Crystal, Space group, Case, Theory, Result
Li2BaGeSe2S2, #42, -, HSE06, ΔHf -1.35 eV atom⁻¹
GaAlBP3, P3m1, -0.75% biaxial strain in the (0001) plane, evGW0@r2SCAN, calculated minimum vertical band gap 2.198 eV